{"compound": "AlGa2InO6", "space_group": "C2/c, monoclinic", "method": "DFT-HSE06", "lattice constant a [Å]": 9.442, "lattice constant b [Å]": 8.990, "lattice constant c [Å]": 5.243, "density [g/cm³]": 5.688, "mean distance to the nearest neighbour [Å]": 1.869, "β of the conventional cell [°]": 98.20}
{"compound": "ZnCo3(11-20)", "space_group": "P-6m2, hexagonal", "system": "film 7.5 angstroms in thickness", "method": "DFT (LDA)", "remark": "doubtful: it includes the strain energy of another functional's geometry", "surface energy [J/m²]": 2.94}
{"compound": "Cu6PdPt", "space_group": "P4/mmm, tetragonal", "system": "Pd_Cu^{0} (next to 8 Cu, 2 Pd and 2 Pt), 32-site supercell", "method": "DFT-r2SCAN", "density of states within about 0.4 eV of the Fermi level [states/eV per atom]": 0.414}
{"compound": "AuYSi(001)", "space_group": "Pnma, orthorhombic", "system": "film 11.6 angstroms in thickness", "method": "DFT-PBEsol", "surface energy [J/m²]": 1.73}
{"compound": "BiSrO2Cl", "space_group": "P2_1/m, monoclinic", "method": "DFT-HSE06", "shortest distance between two atoms [Å]": 2.056}
{"compound": "In4AuNi2", "system": "(10-11)-oriented film, roughly 7 angstroms thick, using the ordered phase's crystallographic axes, outermost indium atoms replaced by tin", "method": "DFT-HSE06", "remark": "doubtful", "density of states within about 0.2 eV of the Fermi level [states/eV per atom]": 0.415}
{"compound": "MoZrTe4", "space_group": "Cm, monoclinic", "system": "2D slab, number of layers: 1", "method": "DFT-r2SCAN", "remark": "doubtful: the average over energy may be far from the value at the Fermi level itself, and can even change the other way", "density of states within about 0.2 eV of the Fermi level [states/eV per atom]": 0.644}
{"compound": "InAuHf", "space_group": "I4/mmm, tetragonal", "method": "PET-OMat-S (machine-learned potential)", "shear modulus (Hill average) [GPa]": 22.21, "Young's modulus (Hill average) [GPa]": 60.82, "elastic constant C11 [GPa]": 106.5, "elastic constant C12 [GPa]": 46.77, "elastic constant C13 [GPa]": 69.26, "elastic constant C33 [GPa]": 127.9}
{"compound": "AlRuBa2O6", "space_group": "Fm-3m, cubic", "method": "DFT-HSE06", "remark": "not the ground state", "bulk modulus [GPa]": 177}
{"compound": "SnIn2Ag2", "space_group": "P4/mbm, tetragonal", "method": "DFT-PBEsol", "remark": "doubtful", "density of states within about 0.2 eV of the Fermi level [states/eV per atom]": 0.456}
{"compound": "manganese aluminum", "space_group": "Pm-3m, cubic", "method": "DFT-PBEsol", "density of states within about 0.4 eV of the Fermi level [states/eV per atom]": 0.984, "spin polarisation near the Fermi level [%]": -76.20, "largest spin moment on one atom [μB]": 1.853, "experiment": "MnAl (τ, P4/mmm): ordered moment = 1.94 μB (for Mn)"}
{"compound": "Ba5Ta4O15", "space_group": "P-3m1", "system": "Re substituting for Ta (3-fold site), 1 in 4", "method": "PBE0", "net spin moment of the cell [μB]": 2, "largest spin moment on one atom [μB]": 1.507}
{"compound": "Mg2Sc2Cu", "space_group": "I4/mmm", "system": "(110) surface, 9.2 Å film", "method": "SCAN+rVV10", "work function [eV]": 3.64}
{"compound": "Mo4W2TaTi2(100)", "space_group": "C2/m, monoclinic", "system": "film 6.4 angstroms in thickness", "method": "DFT-PBEsol", "density of states within about 0.2 eV of the Fermi level [states/eV per atom]": 1.034}
{"compound": "SnPd5Se2", "space_group": "I4/mmm, tetragonal", "method": "rVV10", "formation energy [eV per atom]": -0.35}
{"compound": "Ni6Pt5Co(001)", "space_group": "Immm, orthorhombic", "system": "film 11.2 angstroms in thickness", "method": "DFT-PBEsol", "work function [eV]": 5.36}